Calculated properties

InAl$_{3}$P$_{3}$Sb (P3m1) / TASK / theoretical smallest direct gap: 1.424 eV